DFT results

crystal  space group  theory  result
rhombohedral MgAl2Se4  No. 166  r2SCAN+rVV10  mass per unit volume 3.91 g/cm³; crystal binding energy relative to isolated atoms 4.00 eV atom⁻¹
rhombohedral Sb2Po2Se  No. 166  r2SCAN+rVV10  mass per unit volume 7.64 g/cm³; signed distance to the hull of all other phases (positive above) -12 meV/atom; crystal binding energy relative to isolated atoms 2.77 eV atom⁻¹; density of states at the Fermi level 0.00 per eV per atom
monoclinic AuAlSi2  No. 11  DFT-r2SCAN  mass per unit volume 6.08 g/cm³; signed distance to the hull of all other phases (positive above) 39 meV/atom; crystal binding energy relative to isolated atoms 4.25 eV atom⁻¹; density of states at the Fermi level 0.15 per eV per atom
Li3YMn2Zr2N6  Cm  DFT-r2SCAN  mass per unit volume 4.98 g/cm³; signed distance to the hull of all other phases (positive above) 116 meV/atom; crystal binding energy relative to isolated atoms 5.13 eV atom⁻¹